Computed values

| Crystal | Symmetry | Case | Method | Remark | Result |
|---|---|---|---|---|---|
| Zr-doped SrTiO3 perovskite (1 Zr replacing Ti per 4 f.u.) | - | film orientation: (001), in-plane lattice: clamped to SrVO3, space group: P4, axes: pseudocubic with a ≤ b | PBEsol on r²SCAN+rVV10 geometries | not checked against measurements; for one orientation of the dopants | mean Z*_aa(Ti) 6.97 e; site-averaged b-axis Born effective charge of titanium 6.97 e; mean Born effective charge Z*_cc of Ti 5.49 e; mean Z*_aa(O) -3.11 e; site-averaged b-axis Born effective charge of oxygen -3.11 e; mean Born effective charge Z*_cc of O -2.77 e |
| α-cristobalite SiO2(101) with 4.9 single silanols per nm² | - | N atom (in C7H12HfN; bonded to 2 C and Hf; accepting an H bond from O) of the adsorbed product of the step O-Hf(C5H5)(NMe2)2* + H2 → O-HfH(C5H5)(NMe2)* + HNMe2 (earlier: HfCp(NMe2)3 binds at O-H and loses NMe2 as HNMe2), coverage 0.61 per nm² | PBEsol ΔSCF on r²SCAN+rVV10 geometries | not checked against measurements; the product may have lower forms | N 1s binding energy shift vs. N bound to 2 C and Hf in HfCp(NMe2)3 vapor 0.73 eV |
| InGaZnO4 in the amorphous phase | - | O atom (bonded to 2 In and 2 Ga; 3.15 Å from the defect) at an O vacancy holding two H (charge 0; as two H on metals; the missing O was bonded to 2 In, 1 Ga and 1 Zn; nearest metals Ga at 2.1 Å, In at 2.2 Å, Zn at 2.3 Å, In at 2.5 Å and Zn at 3.2 Å) | r2SCAN | such values missed their lab check; a learned potential made the glass | ¹⁷O NMR quadrupolar coupling parameter C_Q 3.74 MHz; η_Q 0.40 |
| 180°-twisted PtSe2 bilayer with AbC AcB stacking | - | +4% equibiaxial strain, bottom-up stacking notation, uppercase anions | HSE06-D3(BJ) on r²SCAN+rVV10 geometries | not checked against measurements | Δφ (electrostatic potential in vacuum, above minus below) 90.5 mV |
| adsorbed layer of SiCl on Si-terminated NbSi2(10-12) | - | A = 1.53 nm² | r²SCAN+rVV10//rev-vdW-DF2 | not checked against measurements | mean formation energy per adsorbate at 0.7 per nm², referenced to SiH4(g), HCl(g) and H2(g) -1.68 eV; mean formation energy per adsorbate at 2.6 per nm², referenced to SiH4(g), HCl(g) and H2(g) -1.71 eV; mean formation energy per adsorbate at 3.9 per nm², referenced to SiH4(g), HCl(g) and H2(g) -1.69 eV; mean formation energy per adsorbate at 7.8 per nm², referenced to SiH4(g), HCl(g) and H2(g) -1.36 eV; mean formation energy per adsorbate at 8.5 per nm², referenced to SiH4(g), HCl(g) and H2(g) -1.28 eV |
| slab model of the orthorhombic Pca21 Hf0.5Zr0.5O2 (010) surface (free-standing, 8 cation layers) | - | c-axis polarization, plane-by-plane Hf/Zr alternation, top and bottom each with 2 × (2 F in place of one O) per 27 Å² cell | r²SCAN+rVV10 | not checked against measurements | ratio of mid-film to bulk polar displacement along the bulk polar direction 80 %; modulus of the in-plane polar displacement u_IP (cations relative to anions, slab centre) 0.232 Å; out-of-plane polar displacement of cations relative to anions at the film centre (magnitude) 0.000 Å |
| gas-phase dissociative ionization e⁻ + FeCp2 → FeCp + Cp⁺ + 2 e⁻ | - | - | PBE0-D3(BJ)//ωB97X-D3(BJ) | not checked against measurements; a ground state's spin is unsure | 0 K thermochemical threshold energy 12.10 eV |
| diamond-cubic Ge | Fd-3m, No. 227 | carbon–vacancy pair, net spin moment: 0 μB for charge 0, 1 μB for charge -1 | HSE06 | the spin is unsure; may be a broken-symmetry spin state; such energies were too low in their lab check | E_em^vert (e⁻ capture, initial q = 0) 0.49 eV; vertical valence-band-to-defect transition energy, initial charge 0 0.30 eV |
| bond cleavage in Ta(NH2)Br2* yielding Ta(NH)Br2* + H* on ε-TaN(10-11) terminated by N atoms | - | - | RPBE//rev-vdW-DF2 | this method puts whole depositions too far uphill | reaction energy with each species adsorbed separately -1.39 eV |
| reaction WH2F(g) → WHF(g) + H(g) | - | - | ωB97M-V//ωB97X-D3(BJ) | not checked against measurements | 0 K bond dissociation energy 3.07 eV |
| gas-phase DEA reaction SbOF3 + e⁻ → SbOF2⁻ + F | - | - | r²SCAN-D4//ωB97X-D3(BJ) | not checked against measurements | 0 K thermochemical threshold energy -0.10 eV |
| gas-phase ion-pair formation e⁻ + Al(tBu)2 → Al(tBu)⁺ + tBu⁻ + e⁻ | - | - | ωB97M-V//ωB97X-D3(BJ) | not checked against measurements | 0 K thermochemical threshold energy 8.28 eV |
| amorphous In-Ga-Zn-O (In:Ga:Zn = 2:2:1) | - | In atom (bonded to 6 O; 3.20 Å from the defect) at interstitial H (charge +1; as a hydroxyl; nearest metals In at 2.6 Å, Ga at 2.6 Å, In at 2.7 Å, Ga at 2.7 Å and Ga at 3.0 Å) | LAK on r²SCAN geometries | such values missed their lab check, which had only other elements; a learned potential made the glass | quadrupole coupling constant C_Q of ¹¹⁵In 113 MHz |
| gas-phase dissociative electron attachment e⁻ + ZnEt(OSiH3) → Zn(OSiH3) + C2H5⁻ | - | - | CCSD(T)//ωB97X-D3(BJ) | not checked against measurements | 0 K thermochemical threshold energy 3.36 eV |
| cubic Pt | Fm-3m, No. 225 | freestanding [100]-oriented nanowire, 1.01 nm in diameter,, 21 atoms/cell, 300 K, I ∥ wire axis | RPBE on rescaled PBEsol geometries | not checked against measurements | conductance in the ballistic limit 12.5 G₀; ballistic electrical conductance divided by cross-section area 1.16 ×10¹⁵ S/m²; conductance per unit cross section relative to bulk in the ballistic limit 0.561; bulk-normalized conductivity (CRTA, same τ as bulk) 0.306 |
| AlN (wurtzite), Lu content 33.3% of cation sites | - | zero pressure, single Al32Lu16N48 SQS realization, uniform (no nucleation or domain walls) switching through the layered hexagonal structure | r2SCAN | not checked against measurements | polarization switching barrier 177.6 meV per formula unit; ΔE between final and initial polarization states, E_final − E_initial, with dopants kept on their original sites 2.0 meV per formula unit; c-axis spontaneous polarization, half the polarization change on switching 109.3 μC/cm2 |
| CH3C(CH2)C(C)CH2* on Ru(10-15) | - | - | rev-vdW-DF2 | - | adsorbate net charge from Bader charge analysis -0.79 e; ΔΦ (after minus before adsorption) at one adsorbate per 1.35 nm² -0.37 eV; maximum harmonic vibrational wavenumber of the adsorbate 3107 1/cm |
| In2O3 (Ia-3) with W on 6.25% of the In sites (1.9×10²¹ cm⁻³) | - | periodic array of neutral dopants, site beside 6 O, at the undoped r2SCAN lattice, site symmetry 2, no spin-orbit coupling | r2SCAN | not checked against measurements; another form is close in energy, and other methods may prefer it | band velocity at the Fermi surface normalized to the undoped band's (corrected for the dopant array's band folding) 0.90; retained spectral weight (unfolded band, Fermi surface) 84 %; W contribution to the band at the Fermi level 9.4 %; Fermi-surface band character from the original atom on the dopant site, before substitution 3.4 % |
| Cu adatom (single) on Cu(111), top layer Cu_3Co in composition | - | - | transition-state theory on r²SCAN+rVV10 with PBEsol's prefactor | not checked against measurements; the added element's arrangement is assumed; only a scale, as the barrier is under 3 kT | adatom hop rate per path along the easy diffusion direction at 25 °C 1.5e+12 s⁻¹; adatom hop rate per path along the easy diffusion direction at 100 °C 1.6e+12 s⁻¹; adatom hop rate per path along the easy diffusion direction at 250 °C 1.7e+12 s⁻¹; adatom hop rate per path along the easy diffusion direction at 400 °C 1.7e+12 s⁻¹ |
| amorphous In-Zn-O with In:Zn = 2:1 | - | H atom (neighbours In at 1.83 Å (which has 5 O), In at 2.14 Å (4 O); nearest O at 2.46 and 2.69 Å) at an O vacancy holding two H (charge +2; as one H on metal and a hydroxyl; the missing O was bonded to 4 In; nearest metals In at 2.1 Å, In at 2.2 Å, In at 2.7 Å, In at 3.1 Å and In at 3.5 Å) | LAK on r²SCAN geometries | such values missed their lab check, which had only other elements; a learned potential made the glass | electric quadrupole coupling constant C_Q of the ²H nucleus 0.055 MHz; η_Q 0.16 |
| amorphous Ga-Zn-O with Ga:Zn = 1:5 | - | O atom (bonded to 4 Zn; 3.80 Å from the defect) at interstitial H (charge +1; as a hydroxyl; nearest metals Ga at 2.3 Å, Zn at 2.6 Å, Ga at 2.7 Å, Zn at 2.9 Å and Zn at 3.1 Å) | r2SCAN | such values missed their lab check; a learned potential made the glass | ¹⁷O NMR quadrupolar coupling parameter C_Q 2.80 MHz; η_Q 0.63 |
| complexation reaction [Sb(OH)3] + C2H4O2 → [Sb(C2H3O2)(OH)2(H2O)] in water | - | ligand, in any protonation state: acetate | PBE0-D3(BJ)/SMD//B3LYP-D4 with 12 explicit outer waters | not checked against measurements, and ωB97M-V/SMD's mean absolute error on binding constants is 1.8 log units | log K value for the reaction at 25 °C -0.6 |
| SiFI* → SiI* + F* on the Si-terminated NiSi2(111) surface | - | - | optB88-vdW//rev-vdW-DF2 | the same calculation in rev-vdW-DF2 missed its lab check; only an estimate, as no saddle converged | transition-state energy relative to the adsorbed reactant 0.68 eV |
| O2 adsorbed on NiSi(111) exposing both Ni and Si atoms | - | - | rev-vdW-DF2 | - | nearest surface Si distance from adsorbate O 1.70 Å; intramolecular O–O bond length of the adsorbed species 1.51 Å |
| dissociation of adsorbed CH3O into adsorbed CH3 and O on the N/Ti-terminated TiN(100) surface | - | - | rev-vdW-DF2 | a structure isn't fully relaxed | breaking C-O bond distance at the TS 2.00 Å; ν‡ (magnitude of the imaginary frequency, fixed slab) 596 1/cm; q_Bader(ads) at the TS -0.87 e; zero-point vibrational energy correction to the forward reaction barrier -0.12 eV |
| the C54 TiSi2(001) / 11.9 C atoms per nm² / C54 TiSi2(001) junction | - | listed from the bottom up, close-packed rows parallel, with a the shortest axis and c the longest | r2SCAN | an idealized interface; a lower structure may exist | net areal charge of the C from Bader (QTAIM) partitioning -31.2 e/nm² |
| amorphous In-Ga-Zn-O (In:Ga:Zn = 2:1:1) | - | In atom (bonded to 5 O; to 6 O without the defect; 3.25 Å from the defect) at interstitial H (charge -1; as H on metal; nearest metals In at 1.7 Å, In at 2.1 Å, Zn at 2.5 Å, In at 3.2 Å and In at 3.4 Å) | HSE06 on r²SCAN geometries | such values missed their lab check, which had only other elements; a learned potential made the glass; usually not the lowest form at this charge; includes a lasting rearrangement of the glass | quadrupole coupling constant C_Q of ¹¹⁵In -117 MHz |
| pair of neutral H and P atoms in vacuum | - | energetically lowest electronic state obtained | scalar-relativistic r²SCAN | - | energy of the next electron configuration found above the lowest at 0.05 Å separation 0.50 eV; energy of the next electron configuration found above the lowest at 0.07 Å separation 0.74 eV; energy of the next electron configuration found above the lowest at 0.1 Å separation 0.94 eV; energy of the next electron configuration found above the lowest at 0.125 Å separation 0.96 eV; energy of the next electron configuration found above the lowest at 0.15 Å separation 0.92 eV; energy of the next electron configuration found above the lowest at 0.2 Å separation 0.82 eV |
| dissociation of SiH2* into SiH* and H* on the Si-terminated TiSi(210) surface (lattice parameters b < c < a) | - | - | RPBE//rev-vdW-DF2 | not checked against measurements | reaction energy with each species adsorbed separately 0.34 eV |
| orthorhombic TaSn2 | Fddd, No. 70 | r2SCAN-relaxed structure, a < b < c | HSE06 | - | product of bulk resistivity and electron mean free path for current along a, with constant mean free path 19.1 ×10⁻¹⁶ Ω m²; ρλ along the b axis at constant λ 15.5 ×10⁻¹⁶ Ω m²; ρ₀λ product along c (constant mean free path approximation) 23.7 ×10⁻¹⁶ Ω m²; ρλ (constant λ, from direction-averaged σ) 18.8 ×10⁻¹⁶ Ω m² |
| gas-phase dissociative ionization e⁻ + IrCp(CO)(N2) → Ir(CO)(N2)⁺ + Cp + 2 e⁻ | - | - | r²SCAN-D4//ωB97X-D3(BJ) | not checked against measurements | 0 K thermochemical threshold energy 11.96 eV |
| rutile TiO2/GeO2 (001) superlattice | - | 3 and 1 cation planes in turn, stress-free, space group Amm2, the ideal rutile cell's axes a ≤ b, single domain at 0 K and fixed strain | r²SCAN+rVV10 with PBEsol's Born charges and ε∞ | this method missed its lab check; the cell is polar, so this may be a frozen ferroelectric's response; undoped rutile TiO2 comes out much too soft | static relative permittivity ε_r (lowest principal value) 51.8; middle eigenvalue of the static dielectric tensor 78.8; largest principal component of the total (electronic + ionic) static dielectric tensor 107 |